Simulation summary

Rb₃Cr₄F₁₂ (R3̄, rhombohedral) by r²SCAN+U -> atomic volume 14.9 Å³/atom
HfGeBr6 (R-3) by HSE06+D3 -> density ρ 5.29 g/cc
UFeNi (Imma, orthorhombic) by r²SCAN (remark: the crystal is unstable) -> energy released on reaction with ice 5.86 eV per molecule
Sr₂CuGa₂O₇ (P4̄2₁m, tetragonal) by r²SCAN -> magnetic moment 0.00 μB per atom